Calculated properties

compound  case  functional  remark  result
low-density amorphous InGaZnO4 (4.75 g/cm³)  Zn atom (bonded to 4 O and 1 H; to 4 O without the defect; 2.05 Å from the defect) at interstitial H (charge -1; as H on metal; nearest metals Ga at 1.6 Å, Zn at 2.1 Å, Ga at 3.2 Å, Zn at 3.4 Å and In at 3.7 Å)  r²SCAN  such values missed their lab check; a learned potential made the glass; usually not the lowest form at this charge  quadrupole coupling C_Q of ⁶⁷Zn 35.5 MHz; field-gradient asymmetry η 0.20
amorphous SiO2 surface with 4.1 fluorine atoms per square nanometer  etch step (*O)2SiF2 + H2O(g) → (*O)SiF2(OH) + *OH (H2O breaking the Si-O back bond), cleavage of the 1.61 Å bond of the Si initially coordinated by F at 1.56 and 1.58 Å and O at 1.60 and 1.61 Å, cell area 1.45 nm²  RPBE//r²SCAN+rVV10  r2SCAN+rVV10 missed its lab check on barriers; one patch of a glass that a learned potential made; one site of one small amorphous model; the surface is metastable, as it has a lower form  activation barrier (from the adsorbed state) 1.06 eV; transition-state energy (relative to the separated reactants) 1.20 eV; reverse barrier 0.93 eV; overall barrier (largest rise from any state to a later one) 1.20 eV